| formula | system | theory | remark | ΔE_elec of reaction [eV] | Gibbs free energy of reaction at 200 °C and 1 bar partial pressure of each gas [eV] | Gibbs free energy of reaction at 300 °C and 1 bar partial pressure of each gas [eV] | Gibbs free energy of reaction at 400 °C and 1 bar partial pressure of each gas [eV] |
|---|---|---|---|---|---|---|---|
| the reaction Rh(EtCp)(cod)(g) + 9/4 (CH3)3CNH2(g) → Rh(s) + 87/8 C2H4(g) + 9/4 HCN(g) | cod: 1,5-cyclooctadiene | rev-vdW-DF2 | this method missed its lab check, putting depositions too far uphill | 11.98 | 2.90 | 1.22 | -0.44 |
| reaction 8/3 CoAl(s) + Co(acac)2(g) → 4/3 Al2O3(s) + 11/3 Co(s) + 13/2 C(s) + 7/2 CH4(g) | acac: acetylacetonate | RPBE//rev-vdW-DF2 | this method missed its lab check, putting depositions too far uphill | -10.74 | -11.87 | -12.05 | -12.22 |